First-principles data

| formula | space group | method | result |
|---|---|---|---|
| rhombohedral As₂Mg₂SSr₂ | #166 | r2SCAN+rVV10 | bulk modulus 54 GPa |
| orthorhombic tungsten trioxide | #62 | r2SCAN+rVV10 | net magnetic moment 0.00 μB per atom |